Relaxed structures from a DFT study of interstitial H in amorphous Al-Sn-Zn oxide (Al:Sn:Zn = 1:2:4)

They can include metastable forms and reference structures, such as a clean host or a free molecule. Learned potentials proposed many of the starting structures, and made any amorphous part.

A periodic cell (Al10HO95Sn20Zn40, charge -1), relaxed in HSE06:
166
Lattice="12.6336 0 0 0 12.6336 0 0 0 12.6336" pbc="T T T"
O 12.431 12.212 0.028
O 8.306 9.101 0.089
O 2.598 11.058 0.256
Zn 8.184 0.649 0.443
O 4.694 6.534 0.503
O 5.494 9.771 0.463
O 2.015 1.45 0.627
O 10.37 6.707 0.626
O 4.774 0.185 0.68
O 4.769 3.62 0.676
O 1.028 7.652 0.666
O 7.661 5.265 0.797
Zn 1.781 9.3 0.851
O 11.968 2.627 0.969
O 1.198 4.527 1.014
Sn 6.753 3.415 1.164
Sn 9.893 8.566 1.327
Sn 1.335 12.245 1.354
Zn 4.121 1.833 1.479
Zn 4.84 8.127 1.504
Sn 4.303 11.012 1.513
Zn 10.262 3.236 1.563
O 8.454 2.588 1.72
Zn 4.293 5.173 1.827
Zn 1.347 6.208 1.807
O 7.881 12.058 1.857
Sn 1.058 2.749 1.964
O 10.35 10.391 2.088
O 0.667 10.484 2.093
O 3.351 9.267 2.166
Zn 7.259 6.433 2.418
O 5.938 2.061 2.637
O 8.544 7.868 2.554
O 0.501 0.816 2.709
O 2.943 2.707 2.695
O 10.185 0.761 2.831
O 6.118 4.693 2.781
O 2.97 11.954 2.785
O 11.401 8.263 2.872
Zn 6.52 0.224 2.996
O 5.848 7.632 3.104
Al 11.916 10.013 3.087
O 5.591 11.046 3.131
Sn 9.222 11.638 3.249
Al 11.7 0.508 3.639
O 10.398 3.655 3.553
O 3.491 5.448 3.596
O 1.257 6.756 3.609
Zn 8.927 2.148 3.711
O 0.724 3.659 3.728
Zn 2.217 9.932 3.691
Zn 6.534 9.354 3.824
Al 5.989 3.321 3.925
O 11.342 11.46 4.12
Zn 9.208 8.253 4.322
O 8.375 10.132 4.364
Zn 4.257 11.942 4.368
O 8.099 0.373 4.456
Sn 2.769 3.568 4.451
Zn 5.172 6.366 4.52
O 0.436 9.485 4.486
O 7.606 3.41 4.613
Zn 9.534 5.101 4.569
Sn 12.321 7.441 4.582
Al 11.862 3.564 4.675
O 11.824 1.656 4.915
O 8.42 6.576 4.94
O 4.675 3.242 5.034
Al 2.387 6.417 4.972
O 5.408 0.609 5.126
O 11.471 5.484 5.167
O 3.527 10.397 5.244
O 3.757 7.4 5.491
O 10.778 8.283 5.46
O 2.266 1.968 5.641
O 6.221 8.585 5.738
O 2.338 4.882 5.821
Al 7.012 0.482 5.866
Zn 12.133 10.714 5.902
O 6.187 5.53 6
O 1.081 7.192 6.056
Zn 4.185 1.663 6.265
O 12.437 3.448 6.411
O 9.702 3.656 6.361
Zn 8.283 10.426 6.416
O 0.81 12.076 6.374
Sn 0.448 1.415 6.513
Sn 4.393 9.004 6.468
Sn 7.547 3.992 6.571
Sn 7.375 7.066 6.701
O 7.455 1.909 6.806
O 10.347 10.617 6.835
Zn 2.414 11.175 6.825
O 6.95 11.695 6.855
O 8.563 8.633 7.203
Sn 11.173 4.854 7.261
Zn 1.779 4.016 7.404
Sn 10.556 8.65 7.414
O 2.647 9.3 7.443
Al 1.306 8.166 7.464
O 12.548 9.255 7.549
O 8.405 5.544 7.58
O 3.717 12.381 7.586
Zn 9.915 2.151 7.706
O 11.462 0.946 7.765
O 10.946 6.708 7.879
O 4.413 2.277 8.098
O 1.414 2.039 8.244
O 5.27 9.651 8.2
Zn 5.537 11.627 8.302
Zn 10.479 11.85 8.345
O 6.532 3.868 8.362
O 0.289 4.891 8.439
H 8.867 11.923 8.54
Zn 4.676 4.249 8.642
O 6.518 7.158 8.575
Zn 6.837 1.971 8.678
O 2.934 4.802 8.755
O 10.631 3.76 8.933
O 1.468 7.416 9.011
Sn 3.242 1.024 9.075
O 8.789 1.748 9.297
Zn 12.588 3.167 9.385
Zn 7.302 5.449 9.37
Al 5.933 8.561 9.44
O 10.688 8.82 9.457
Zn 0.035 9.755 9.474
O 6.436 0.351 9.572
Zn 12.552 0.56 9.585
O 11.821 11.455 9.724
Zn 10.955 6.74 9.781
Sn 1.51 5.608 9.923
Zn 8.395 12.451 10.128
O 1.734 0.51 10.332
Zn 2.725 8.305 10.292
O 4.151 12.024 10.268
O 4.667 8.022 10.532
O 7.142 9.387 10.476
O 11.636 1.977 10.618
Sn 9.727 2.878 10.632
O 5.354 5.184 10.565
O 1.533 9.735 10.639
O 8.328 4.403 10.733
O 9.152 7.031 10.687
O 4.042 1.99 10.856
O 1.178 3.757 10.882
Sn 9.224 9.08 10.867
Zn 2.447 11.361 10.947
O 12.316 6.073 10.958
O 9.436 11.041 11.049
O 2.709 6.44 11.228
Sn 5.471 0.453 11.399
Zn 5.152 3.51 11.382
Al 4.448 6.467 11.393
Zn 2.093 2.173 11.486
Zn 11.286 11.049 11.676
O 7.007 11.875 11.893
O 9.527 1.321 11.955
O 6.598 2.113 12.125
Sn 9.103 5.639 12.136
O 10.434 4.125 12.217
Zn 12.454 4.337 12.24
O 10.963 9.078 12.201
Al 6.944 10.126 12.168
Zn 12.104 7.447 12.321
Zn 11.428 1.166 12.44

A periodic cell (Al10HO95Sn20Zn40, charge -1), relaxed in r2SCAN:
166
Lattice="12.6336 0 0 0 12.6336 0 0 0 12.6336" pbc="T T T"
O 2.583 11.11 0.199
O 4.751 6.567 0.435
Al 7.258 10.7 0.409
Zn 8.105 0.929 0.55
O 2.029 1.462 0.611
O 4.761 3.667 0.638
Zn 1.756 9.351 0.628
O 5.69 9.92 0.632
O 4.85 0.173 0.664
O 10.336 6.876 0.687
O 0.925 7.735 0.695
O 11.952 2.682 0.963
O 1.188 4.613 1.018
O 7.729 5.399 1.087
Sn 6.731 3.55 1.194
Sn 9.941 8.797 1.227
Zn 4.931 8.167 1.429
Sn 1.317 12.273 1.354
Zn 4.149 1.801 1.477
Sn 4.244 11.027 1.507
Zn 10.262 3.358 1.614
O 8.428 2.606 1.69
O 7.849 11.869 1.741
Zn 4.262 5.227 1.776
Zn 1.398 6.293 1.787
Sn 1.082 2.793 1.916
O 3.34 9.249 2.048
O 10.442 10.627 2.014
O 0.704 10.498 2.09
O 8.375 8.413 2.387
O 5.935 2.013 2.627
O 2.985 2.752 2.626
Zn 7.42 6.65 2.579
O 0.454 0.861 2.69
O 3.014 12.158 2.674
O 6.001 4.655 2.845
O 10.147 0.821 2.894
O 11.283 8.45 2.89
Zn 6.413 0.166 2.979
O 5.799 7.631 3.077
Al 11.936 10.154 3.107
O 5.548 11.04 3.164
Sn 9.236 11.677 3.269
O 3.452 5.446 3.546
O 1.48 7.166 3.503
O 10.316 3.681 3.617
Zn 2.162 9.484 3.623
Al 11.7 0.598 3.708
Zn 8.945 2.185 3.721
O 0.787 3.692 3.691
Zn 6.577 9.344 3.739
Al 5.989 3.261 3.934
Zn 9.351 8.403 4.125
O 11.325 11.539 4.206
O 7.961 0.335 4.349
Zn 4.061 11.905 4.32
Sn 2.802 3.544 4.417
Zn 5.211 6.241 4.409
O 8.281 6.752 4.433
O 8.419 10.201 4.394
Zn 9.627 5.41 4.514
O 11.56 5.671 4.485
Sn 12.358 7.519 4.489
O 0.387 9.549 4.514
O 7.611 3.275 4.605
Al 11.893 3.805 4.563
Al 2.438 6.444 4.891
O 11.888 1.774 4.952
O 4.687 3.18 5.053
O 3.395 10.304 5.149
O 5.304 0.395 5.197
O 10.757 8.211 5.446
O 2.325 1.883 5.523
O 3.854 7.323 5.463
O 6.29 8.64 5.665
Al 6.937 0.412 5.8
O 2.346 4.896 5.751
O 6.279 5.428 5.895
O 1.123 7.175 5.984
Zn 12.082 10.752 6.041
Zn 4.233 1.645 6.275
O 12.274 3.817 6.305
Sn 7.437 6.976 6.443
Sn 4.407 8.991 6.36
Zn 8.412 10.23 6.369
Sn 0.55 1.526 6.498
O 0.762 12.133 6.457
Sn 7.685 3.775 6.558
O 8.94 5.424 6.593
O 7.14 1.798 6.802
Zn 2.349 11.141 6.804
O 9.591 3.025 6.928
O 7.217 11.674 6.93
O 10.306 10.506 7.017
O 8.613 8.442 7.113
Zn 1.657 4.294 7.37
Al 1.325 8.13 7.413
Sn 10.618 8.468 7.427
O 2.677 9.267 7.43
Sn 10.842 4.588 7.51
O 12.574 9.219 7.502
O 3.659 12.352 7.64
H 7.605 12.02 7.753
Zn 9.827 1.331 7.871
O 11.073 6.563 7.858
O 11.846 1.516 8.015
O 1.713 2.269 8.116
O 4.588 2.309 8.106
O 5.3 9.581 8.092
O 6.689 3.993 8.335
O 6.668 6.942 8.408
Zn 4.7 4.328 8.531
O 0.183 4.715 8.61
Zn 10.323 11.633 8.628
Zn 6.663 1.983 8.693
O 2.952 4.956 8.691
Zn 5.189 11.426 8.69
Sn 3.22 1.145 9.009
O 1.409 7.417 8.998
Al 6.088 8.427 9.232
Zn 0.156 2.964 9.392
O 10.193 4.472 9.413
O 6.401 0.241 9.514
O 8.601 1.831 9.455
O 10.739 8.68 9.463
Zn 0.06 9.506 9.515
Zn 12.45 0.513 9.617
Zn 7.158 5.433 9.629
O 12.041 11.332 9.661
Zn 10.81 6.428 9.805
O 7.36 9.368 9.909
Sn 1.48 5.605 9.963
Zn 2.826 8.307 10.158
O 1.7 0.573 10.261
O 4.782 7.942 10.35
O 4.126 11.937 10.329
Zn 8.427 0.054 10.4
O 5.298 5.147 10.501
O 9.593 11.129 10.507
O 11.541 2.114 10.619
Sn 9.611 3.01 10.726
O 9.049 7.042 10.744
Sn 9.133 9.144 10.686
O 1.587 9.652 10.706
O 4.068 1.964 10.818
O 1.25 3.741 10.942
Zn 2.323 11.396 10.881
O 12.318 6.056 11.026
O 8.037 4.414 11.097
O 2.715 6.508 11.215
Al 4.456 6.481 11.333
Sn 5.484 0.433 11.377
Zn 5.205 3.478 11.362
Zn 2.148 2.167 11.498
Zn 11.393 11.047 11.546
O 7.173 12.051 11.91
O 9.509 1.303 11.968
O 11.002 9.191 12.11
O 6.582 2.126 12.15
Zn 12.429 4.365 12.233
Sn 9.041 5.755 12.274
Zn 12.066 7.509 12.251
Zn 11.418 1.217 12.42
O 10.358 4.221 12.357
O 8.439 9.491 12.591
O 12.447 12.267 12.589

A periodic cell (Al10HO95Sn20Zn40, charge -1), relaxed in HSE06:
166
Lattice="12.6336 0 0 0 12.6336 0 0 0 12.6336" pbc="T T T"
O 2.566 11.106 0.21
O 4.733 6.586 0.42
Al 7.258 10.716 0.414
Zn 8.099 0.942 0.538
O 2.003 1.464 0.614
O 5.683 9.946 0.632
O 4.829 0.181 0.659
O 4.778 3.677 0.663
O 10.313 6.888 0.699
O 0.927 7.731 0.677
Zn 1.749 9.351 0.712
O 11.947 2.687 0.976
O 1.178 4.601 1.032
O 7.725 5.389 1.077
Sn 6.735 3.548 1.217
Sn 9.927 8.807 1.227
Zn 4.941 8.187 1.412
Sn 1.305 12.28 1.351
Zn 4.156 1.812 1.494
Sn 4.234 11.042 1.502
Zn 10.258 3.357 1.622
O 8.422 2.611 1.707
O 7.856 11.878 1.747
Zn 4.29 5.248 1.78
Zn 1.369 6.292 1.784
Sn 1.07 2.787 1.921
O 10.43 10.629 2.02
O 3.348 9.268 2.061
O 0.69 10.515 2.089
O 8.377 8.42 2.387
O 5.933 2.015 2.638
O 2.964 2.737 2.634
Zn 7.431 6.655 2.579
O 0.444 0.858 2.687
O 3.006 12.151 2.671
O 10.152 0.819 2.935
O 6.017 4.651 2.851
O 11.277 8.466 2.888
Zn 6.425 0.164 2.99
O 5.799 7.627 3.059
Al 11.931 10.162 3.105
O 5.542 11.044 3.149
Sn 9.24 11.684 3.268
O 3.451 5.435 3.546
O 1.491 7.177 3.496
O 10.318 3.677 3.634
Al 11.71 0.599 3.732
Zn 8.945 2.189 3.74
O 0.785 3.674 3.694
Zn 6.583 9.338 3.734
Zn 2.186 9.477 3.658
Al 5.986 3.265 3.942
Zn 9.368 8.409 4.124
O 11.327 11.536 4.207
Zn 4.067 11.889 4.315
O 7.958 0.33 4.352
Sn 2.793 3.535 4.413
O 11.572 5.702 4.367
Zn 5.203 6.254 4.413
O 8.291 6.762 4.431
O 8.432 10.21 4.383
Al 11.894 3.854 4.548
Zn 9.646 5.426 4.52
Sn 12.368 7.532 4.47
O 0.39 9.548 4.502
O 7.6 3.27 4.618
Al 2.433 6.431 4.879
O 11.928 1.749 4.991
O 4.675 3.184 5.044
O 5.301 0.38 5.211
O 3.417 10.292 5.171
O 10.776 8.187 5.449
O 2.331 1.879 5.524
O 3.84 7.317 5.466
O 2.324 4.884 5.734
O 6.273 8.611 5.656
Al 6.935 0.413 5.801
O 6.296 5.433 5.881
O 1.116 7.168 5.962
Zn 12.084 10.735 6.036
Zn 4.247 1.656 6.277
O 12.196 3.897 6.282
Sn 7.445 6.971 6.428
Sn 4.411 8.968 6.368
Zn 8.437 10.236 6.358
Sn 0.584 1.476 6.508
O 0.781 12.1 6.482
Sn 7.678 3.774 6.557
O 8.939 5.411 6.569
O 7.113 1.807 6.791
Zn 2.373 11.117 6.841
O 7.257 11.69 6.935
O 9.555 3.027 6.972
O 10.323 10.471 7.012
O 8.62 8.431 7.072
Zn 1.643 4.294 7.363
Al 1.325 8.102 7.402
Sn 10.616 8.453 7.425
O 2.685 9.229 7.425
Sn 10.805 4.585 7.52
O 12.577 9.188 7.496
H 7.754 12.065 7.684
O 3.663 12.338 7.676
Zn 9.815 1.316 7.881
O 11.03 6.554 7.866
O 11.88 1.549 8.007
O 1.737 2.247 8.101
O 4.589 2.294 8.119
O 5.307 9.575 8.082
O 6.679 4 8.314
O 6.685 6.94 8.389
Zn 4.689 4.312 8.533
O 0.179 4.715 8.601
Zn 10.288 11.628 8.622
Zn 6.68 1.983 8.69
O 2.94 4.929 8.69
Zn 5.214 11.428 8.708
Sn 3.23 1.138 9.018
O 1.421 7.372 8.968
Al 6.098 8.416 9.218
Zn 0.144 2.967 9.371
O 10.21 4.464 9.425
O 6.394 0.259 9.544
O 8.579 1.865 9.495
O 10.717 8.692 9.452
Zn 0.055 9.548 9.476
Zn 12.448 0.513 9.599
Zn 7.146 5.42 9.622
O 12.005 11.345 9.67
Zn 10.814 6.427 9.811
O 7.37 9.337 9.907
Sn 1.476 5.587 9.954
Zn 2.82 8.286 10.116
O 1.709 0.572 10.248
O 4.788 7.929 10.325
O 4.143 11.946 10.348
Zn 8.417 0.06 10.383
O 5.293 5.137 10.502
O 9.568 11.118 10.532
O 11.537 2.116 10.614
O 1.61 9.668 10.611
Sn 9.617 3.018 10.736
Sn 9.133 9.143 10.696
O 4.067 1.962 10.823
O 9.073 7.051 10.776
O 1.244 3.737 10.933
Zn 2.344 11.389 10.886
O 12.326 6.06 11.026
O 8.057 4.432 11.09
O 2.717 6.497 11.185
Al 4.452 6.482 11.317
Sn 5.482 0.445 11.389
Zn 5.187 3.483 11.39
Zn 2.134 2.154 11.493
Zn 11.368 11.055 11.551
O 7.164 12.072 11.927
O 9.515 1.338 11.985
O 10.984 9.191 12.12
O 6.57 2.137 12.182
Zn 12.435 4.364 12.231
Sn 9.043 5.754 12.28
Zn 12.05 7.509 12.258
Zn 11.425 1.233 12.418
O 10.354 4.229 12.364
O 8.428 9.498 12.597
O 12.435 12.27 12.597

A periodic cell (Al10HO95Sn20Zn40, charge -1), relaxed in r2SCAN:
166
Lattice="12.6336 0 0 0 12.6336 0 0 0 12.6336" pbc="T T T"
O 12.445 12.375 0.176
O 2.584 11.133 0.311
H 8.994 1.785 0.416
O 4.08 3.509 0.397
Al 7.264 10.713 0.412
O 4.771 6.481 0.509
O 4.881 0.188 0.656
O 1.933 1.532 0.651
O 10.52 6.947 0.653
O 5.736 9.86 0.711
O 0.974 7.767 0.791
Zn 1.831 9.368 0.821
O 11.934 2.781 1.073
O 1.251 4.584 1.083
Sn 6.968 3.744 1.166
Sn 9.996 8.823 1.187
O 8.071 5.548 1.265
Zn 4.219 1.845 1.525
Zn 4.919 8.112 1.479
Sn 4.322 11.045 1.537
Sn 1.406 12.359 1.46
Zn 10.313 3.525 1.738
Zn 4.177 5.002 1.714
O 8.576 2.725 1.793
Zn 1.399 6.278 1.821
O 7.874 11.706 1.763
Sn 1.072 2.793 2.041
O 10.543 10.585 2.005
O 3.395 9.275 2.14
O 0.753 10.552 2.192
O 8.424 8.456 2.3
Zn 7.473 6.755 2.627
O 5.896 1.935 2.681
Zn 6.606 0.192 2.788
O 0.49 0.873 2.824
O 2.946 2.61 2.803
O 5.941 4.606 2.815
O 3.049 12.062 2.815
O 10.171 0.789 2.869
O 11.288 8.389 2.986
O 5.848 7.663 3.117
Al 11.969 10.097 3.15
O 5.613 11.11 3.196
Sn 9.255 11.659 3.213
O 3.425 5.392 3.557
O 1.237 6.79 3.624
Al 11.678 0.544 3.722
Zn 8.917 2.162 3.705
O 10.342 3.758 3.719
Zn 6.592 9.411 3.732
Zn 2.229 9.939 3.672
O 0.709 3.686 3.819
Al 5.947 3.2 3.919
Zn 9.415 8.399 4.063
O 11.327 11.485 4.204
Zn 5.183 6.198 4.34
O 8.476 10.152 4.325
O 8.01 0.321 4.388
Zn 4.314 12.045 4.384
Sn 2.771 3.505 4.54
O 8.35 6.788 4.465
Zn 9.547 5.334 4.63
O 0.448 9.507 4.552
O 7.555 3.254 4.659
Sn 12.348 7.477 4.657
Al 11.841 3.627 4.765
Al 2.415 6.392 4.934
O 11.736 1.706 4.994
O 4.679 3.126 5.099
O 3.489 10.461 5.185
O 11.448 5.504 5.263
O 3.819 7.368 5.364
O 5.416 0.395 5.549
O 10.758 8.254 5.506
O 6.286 8.688 5.668
O 2.227 1.957 5.79
O 2.391 4.895 5.86
O 6.264 5.491 5.872
Al 7.115 0.365 5.979
Zn 12.096 10.716 5.983
O 1.145 7.178 6.087
Sn 4.384 9 6.303
Zn 8.461 10.258 6.251
O 0.723 12.125 6.349
Zn 4.197 1.625 6.389
O 12.399 3.492 6.506
Sn 7.404 7.051 6.463
Sn 0.344 1.445 6.592
Sn 7.635 3.859 6.581
O 9.716 3.302 6.686
Zn 2.313 11.191 6.742
O 8.801 5.557 6.783
O 7.559 1.761 7.002
O 10.37 10.59 6.971
O 7.565 11.68 7.03
O 8.594 8.527 7.153
Zn 1.635 4.167 7.413
Sn 10.967 4.811 7.362
O 2.663 9.342 7.364
Al 1.354 8.186 7.474
Sn 10.586 8.569 7.465
O 12.585 9.257 7.584
Zn 9.602 1.693 7.719
O 3.403 12.411 7.774
O 11.359 0.823 7.903
O 11.085 6.709 7.965
O 5.22 9.521 8.09
O 4.404 2.323 8.188
O 1.278 2.177 8.317
O 6.659 3.918 8.362
O 6.614 6.954 8.433
O 0.181 4.82 8.606
Zn 10.52 11.641 8.566
Zn 4.667 4.22 8.733
Zn 4.678 11.283 8.721
O 2.893 4.81 8.783
Zn 6.648 1.894 8.915
Zn 7.399 11.211 8.907
O 1.554 7.479 9.043
Sn 2.945 1.249 9.087
O 6.088 12.613 9.242
O 10.304 4.453 9.297
Al 5.985 8.395 9.254
O 8.802 1.737 9.519
O 10.704 8.88 9.457
Zn 0.037 9.611 9.54
Zn 0.062 3.165 9.612
Zn 7.085 5.424 9.596
Zn 12.397 0.55 9.682
Zn 10.79 6.41 9.848
O 7.317 9.407 9.792
O 9.134 11.332 9.931
Sn 1.501 5.668 9.968
O 11.877 11.358 9.956
O 1.581 0.255 10.145
Zn 2.798 8.338 10.388
O 4.773 7.908 10.451
O 11.488 2.09 10.639
O 5.297 5.071 10.573
Sn 9.143 9.31 10.621
O 4.185 11.376 10.604
Sn 9.646 3.147 10.685
O 3.832 1.707 10.835
O 9.122 7.189 10.768
Zn 8.405 0.344 10.932
O 1.428 9.612 10.884
O 6.505 1.916 10.996
O 1.24 3.843 11.024
O 8.147 4.567 11.035
O 12.347 6.142 11.019
Zn 2.307 11.349 10.988
Sn 5.356 0.255 11.251
O 2.716 6.496 11.3
Al 4.462 6.409 11.409
Zn 5.54 3.443 11.645
Zn 11.89 10.92 11.842
O 7.056 11.884 11.77
Zn 2.607 2.829 11.926
O 11.07 9.254 12.086
O 9.456 1.538 12.198
Zn 12.203 7.608 12.223
O 10.437 4.31 12.289
Zn 12.472 4.478 12.336
Sn 9.147 5.88 12.285
Zn 11.491 1.335 12.519
O 8.528 9.595 12.502

A periodic cell (Al10HO95Sn20Zn40, charge -1), relaxed in HSE06:
166
Lattice="12.6336 0 0 0 12.6336 0 0 0 12.6336" pbc="T T T"
O 12.434 12.38 0.188
O 2.571 11.142 0.321
H 9.001 1.815 0.411
O 4.083 3.5 0.395
Al 7.262 10.723 0.414
O 4.763 6.489 0.496
O 4.862 0.186 0.655
O 1.908 1.533 0.66
O 10.51 6.962 0.653
O 5.732 9.879 0.711
O 0.984 7.762 0.77
Zn 1.829 9.368 0.85
O 11.928 2.785 1.089
O 1.235 4.576 1.1
Sn 6.985 3.758 1.183
O 8.07 5.561 1.248
Sn 9.989 8.832 1.176
Zn 4.228 1.856 1.537
Zn 4.93 8.121 1.468
Sn 4.314 11.054 1.532
Sn 1.395 12.361 1.458
Zn 4.193 5.002 1.704
O 8.581 2.742 1.806
Zn 10.323 3.529 1.77
Zn 1.373 6.28 1.821
O 7.88 11.702 1.768
Sn 1.062 2.79 2.046
O 10.535 10.577 2.011
O 3.403 9.289 2.132
O 0.741 10.559 2.187
O 8.435 8.466 2.291
Zn 7.496 6.768 2.631
O 5.897 1.933 2.688
Zn 6.615 0.191 2.797
O 0.481 0.868 2.82
O 2.927 2.603 2.807
O 5.951 4.597 2.812
O 3.031 12.034 2.823
O 10.165 0.781 2.887
O 11.293 8.39 2.992
O 5.856 7.663 3.105
Al 11.965 10.097 3.147
O 5.607 11.114 3.183
Sn 9.256 11.657 3.211
O 3.42 5.39 3.55
O 1.217 6.773 3.629
Al 11.676 0.541 3.724
Zn 8.915 2.167 3.719
O 10.343 3.76 3.745
Zn 6.588 9.41 3.737
Zn 2.238 9.995 3.665
O 0.7 3.67 3.823
Al 5.939 3.199 3.922
Zn 9.43 8.406 4.058
O 11.323 11.483 4.199
Zn 5.172 6.21 4.34
O 8.484 10.158 4.318
O 8.011 0.316 4.389
Zn 4.334 12.024 4.397
Sn 2.757 3.506 4.532
O 8.365 6.799 4.463
O 0.453 9.517 4.544
O 7.536 3.242 4.68
Zn 9.563 5.346 4.682
Sn 12.362 7.504 4.658
Al 11.841 3.621 4.782
Al 2.409 6.386 4.924
O 11.744 1.694 5.001
O 4.659 3.134 5.084
O 3.5 10.455 5.204
O 11.458 5.492 5.298
O 3.804 7.367 5.365
O 5.421 0.412 5.548
O 10.777 8.249 5.511
O 6.263 8.67 5.669
O 2.217 1.974 5.798
O 2.376 4.892 5.845
O 6.271 5.498 5.858
Al 7.119 0.374 5.979
Zn 12.093 10.72 5.978
O 1.144 7.185 6.076
Zn 8.479 10.267 6.244
Sn 4.373 8.986 6.308
Zn 4.2 1.647 6.384
Sn 7.402 7.05 6.449
O 0.724 12.124 6.361
O 12.396 3.47 6.519
Sn 0.344 1.437 6.594
Sn 7.637 3.861 6.582
O 9.718 3.324 6.7
O 8.782 5.555 6.766
Zn 2.315 11.187 6.757
O 7.572 1.765 7.004
O 10.377 10.575 6.978
O 7.566 11.681 7.019
O 8.602 8.518 7.115
Zn 1.639 4.156 7.405
Sn 10.99 4.807 7.365
O 2.658 9.328 7.361
Al 1.351 8.177 7.471
Sn 10.582 8.559 7.463
O 12.579 9.236 7.588
Zn 9.613 1.713 7.729
O 3.405 12.396 7.791
O 11.357 0.815 7.898
O 11.051 6.701 7.967
O 5.207 9.507 8.085
O 4.382 2.312 8.192
O 1.269 2.147 8.322
O 6.654 3.914 8.344
O 6.628 6.955 8.417
O 0.185 4.824 8.595
Zn 10.515 11.625 8.575
Zn 4.655 4.203 8.743
Zn 4.683 11.275 8.738
O 2.881 4.794 8.781
Zn 6.657 1.887 8.918
Zn 7.409 11.215 8.901
O 1.568 7.45 9.021
Sn 2.939 1.23 9.082
Al 5.992 8.387 9.239
O 10.329 4.437 9.293
O 6.096 12.605 9.254
O 10.677 8.898 9.444
O 8.809 1.758 9.532
Zn 0.034 9.626 9.532
Zn 0.072 3.17 9.609
Zn 7.082 5.414 9.583
Zn 12.402 0.547 9.668
Zn 10.793 6.395 9.848
O 7.325 9.396 9.772
O 9.125 11.331 9.944
Sn 1.505 5.661 9.96
O 11.867 11.361 9.962
O 1.582 0.232 10.127
O 4.789 7.898 10.438
Zn 2.802 8.32 10.357
O 11.493 2.094 10.637
O 5.303 5.066 10.568
Sn 9.132 9.307 10.617
O 4.198 11.377 10.619
Sn 9.662 3.157 10.687
O 3.813 1.677 10.825
O 9.141 7.195 10.788
O 1.446 9.607 10.846
Zn 8.396 0.361 10.942
O 6.482 1.912 10.993
O 1.246 3.849 11.021
O 8.176 4.579 11.023
O 12.36 6.15 11.01
Zn 2.318 11.34 10.993
Sn 5.35 0.257 11.255
O 2.728 6.487 11.272
Al 4.469 6.407 11.396
Zn 5.565 3.457 11.668
Zn 11.86 10.939 11.844
O 7.049 11.904 11.788
Zn 2.61 2.81 11.927
O 11.062 9.262 12.091
O 9.455 1.566 12.197
Zn 12.197 7.614 12.222
O 10.445 4.322 12.28
Zn 12.484 4.483 12.332
Sn 9.157 5.88 12.285
Zn 11.498 1.352 12.519
O 8.526 9.607 12.491
